HSE06 on r2SCAN geometries predicts that an In atom (with a share of the trapped electrons; neighbours O at 2.19, 2.25 and 2.28 Å; nearest metal In at 2.80 Å; 1.86 Å from the defect) at an O vacancy (charge 0; the missing O was bonded to 2 In and 1 Ga; nearest metals In at 1.9 Å, In at 1.9 Å, Ga at 3.0 Å, In at 3.1 Å and Ga at 3.5 Å) in InGaZnO₄ in the amorphous state (remark: such values missed their lab check, which had only other elements; a learned potential made the glass) has a nuclear quadrupole interaction constant C_Q(¹¹⁵In) of -336 MHz and an asymmetry parameter of the nuclear quadrupole interaction of 0.25.
LAK on r2SCAN geometries gives crystalline SiGe (F-43m) containing 6.25 B_Si impurities per hundred Si sites (1.5×10²¹ cm⁻³) (periodically doped ordered alloy, neutral impurities, r2SCAN cell parameters from before doping, excluding SOC) (remark: not checked against measurements) a VBM position above EF of 0.441 eV and a CBM position above EF of 1.532 eV.
RPBE on rev-vdW-DF2 geometries gives single V atom on freestanding 1H-phase TaS₂ monolayer with two S vacancies on opposite faces at nearest sites (remark: the same calculation in r2SCAN+rVV10 missed its lab check) an Eb at the lowest-energy site, relative to the free atom (positive = bound) of 4.34 eV, a transition-state energy relative to the isolated atom, for passage through the sheet of -2.03 eV, an energy relative to an adatom on the pristine sheet at its deepest site of 0.29 eV and an energy relative to an adatom on the pristine sheet at the transition state for passing through of 2.60 eV.
optB88-vdW//rev-vdW-DF2 predicts that the reaction Ir(CH2CHCH2)* → Ir(CH2CCH2)* + H* on Si-terminated IrSi(011) (axes b < a < c) (remark: this method puts whole depositions too far uphill) has a reaction energy relative to isolated adsorbed species, without coadsorbate interactions of 0.80 eV.
r2SCAN+rVV10 predicts that single Ag atom on S-deficient freestanding monolayer 1T-TiS₂, with a closest pair of S atoms removed from the top and bottom surfaces (in its adsorbed configuration) has an electrons lost by Ag according to Bader charge analysis of -0.19 e, a Hirshfeld magnetic moment of Ag of 0.00 μB, a N↑ − N↓ of 3 μB and a minimum Ag–Ti distance of 2.75 Å.
r2SCAN+rVV10//rev-vdW-DF2 gives the dissociation of adsorbed CH₂NH into adsorbed CH₂N and H on Mo/N-terminated β-Mo₂N(001) (remark: the same calculation in rev-vdW-DF2 missed its lab check) an ETS − EIS, with the adsorbed reactant as initial state of 1.31 eV and an Ea,app (from the gas-phase reactant) of -1.40 eV.
r2SCAN meta-GGA predicts that Ru_Si in hexagonal Ti₃SiC₂ (titanium carbosilicide) [P6₃/mmc, no. 194] (remark: not checked against measurements) has a heat of solution of ruthenium (references: bulk Ru and bulk Si) of 0.72 eV.
r2SCAN meta-GGA predicts that the C-O interstitial pair in tetragonal CuAl₂ (copper dialuminide) [I4/mcm, no. 140] (theta-phase structure, 96 sites per supercell, 3.50 Å from each other, bridged by 1 host atom, aluminum coordination 5-fold at C and 4-fold at O) has a change in total relaxation volume on association of the two defects of -0.3 Å3, a largest displacement among the host lattice atoms of 0.51 Å, a QTAIM atomic charge q(C) of -2.90 e, a minimum C-Al distance of 1.94 Å, a QTAIM atomic charge q(O) of -1.82 e and a minimum O-Al distance of 1.92 Å.
r2SCAN + Boltzmann transport with a constant mean free path predicts that hexagonal AlNiZr [P6̄2m, no. 189] (r2SCAN-relaxed structure) (remark: not checked against measurements) has an orbital MR (B ⊥ I, Bλ = 100 T nm, three-axis average) of 0.84 %, an orbital MR (B ⊥ I, Bλ = 1000 T nm, three-axis average) of 27 %, an orbital Δρ∥/ρ0 averaged over three axes at Bℓ = 100 T·nm of 0.34 % and an orbital Δρ∥/ρ0 averaged over three axes at Bℓ = 1000 T·nm of 14 %.
LAK on r2SCAN geometries predicts that an H atom (neighbours In at 1.86 Å (which has 4 O); nearest O at 2.43 and 2.69 Å) with the most spin in its sphere at interstitial H (charge 0; as H on metal; nearest metals In at 1.9 Å, Ga at 2.5 Å, In at 3.0 Å, Zn at 3.2 Å and In at 3.3 Å) in amorphous 2:1:1 indium-gallium-zinc oxide (remark: a learned potential made the glass; the structure isn't a minimum in HSE06; this form is never the stable one in HSE06) has a ¹H Fermi contact hyperfine coupling of 632 MHz, a principal hyperfine parameter Aii of ¹H (smallest in magnitude) of 631 MHz, an A_mid(¹H) (hyperfine principal value of intermediate magnitude) of 631 MHz and a largest-magnitude principal value of the ¹H hyperfine tensor of 634 MHz.
HSE06 hybrid DFT gives Sb_Si in beta-trisilicon tetranitride (μ_tot(q = 0) = 1 μB, μ_tot(q = -1) = 0 μB, q = -1 in a metastable atomic configuration) (remark: one charge is never the lowest (negative U); such values missed their lab check) a lattice relaxation energy in charge state 0, starting from the relaxed structure of charge state -1 of 1.12 eV, a dimensionless Huang–Rhys coupling constant S for the defect relaxing in charge state 0 from its charge -1 geometry of 31, an effective phonon energy ħΩ in charge state 0, along the 0/-1 configuration coordinate of 31 meV, a lattice relaxation energy in charge state -1, starting from the relaxed structure of charge state 0 of 1.16 eV, a dimensionless Huang–Rhys coupling constant S for the defect relaxing in charge state -1 from its charge 0 geometry of 27 and an effective phonon energy ħΩ in charge state -1, along the 0/-1 configuration coordinate of 38 meV.
r2SCAN + T-matrix and Boltzmann transport predicts that Mg_In in bixbyite diindium trioxide (indium site of C2 point symmetry, charge q = +1, scattering from mobile carriers omitted, [defect] = 1 × 10²⁶ m⁻³) (remark: this method missed its lab check on dopants that give free carriers; the defect's scattering is probably a little low) has a suppression of the phonon thermal conductivity at 300 K of 15 % and a thermal resistivity increment ΔW (300 K) of 13 m K/kW.
LAK on r2SCAN geometries predicts that an O atom (neighbours Ga at 1.83 Å (which has 4 O), Ga at 1.90 Å (3 O), Zn at 1.99 Å (4 O); 3.01 Å from the defect) at an O vacancy (charge 0; the missing O was bonded to 2 Ga and 1 Zn; nearest metals Ga at 1.6 Å, Ga at 1.8 Å, Zn at 2.5 Å, Ga at 3.0 Å and Ga at 3.3 Å) in amorphous Ga-Zn-O with Ga:Zn = 5:1 (remark: such values missed their lab check; a learned potential made the glass) has a ¹⁷O NMR quadrupolar coupling parameter C_Q of 4.75 MHz and an asymmetry parameter of the nuclear quadrupole interaction of 0.81.
r2SCAN meta-GGA gives N_Al in wurtzite aluminium nitride (total magnetic moment 1 μB for q = +1 and 0 μB for q = 0) (remark: this method missed its lab check) an E(+/0) - E_VBM of 1.73 eV and an E_CBM - E(+/0) of 3.18 eV.
DFT-LDA gives t-phase ZrO₂ (P42/nmc) with 12.5% In (cation-site basis) and 3.12% compensating O vacancies (O-site basis) (fully relaxed Zr₂₈In₄O₆₂ supercell, one special quasi-random structure) (remark: the same calculation in r2SCAN+rVV10 missed its lab check) an energy relative to the polar orthorhombic Pca2_1 phase of -25.7 meV per formula unit.
optB88-vdW//rev-vdW-DF2 predicts that scission of surface-bound CH₃C(C)O into surface-bound CH₃CO and a carbon adatom on Co(0001) (remark: the same calculation in rev-vdW-DF2 missed its lab check) has an ETS − EIS, with the adsorbed reactant as initial state of 0.81 eV.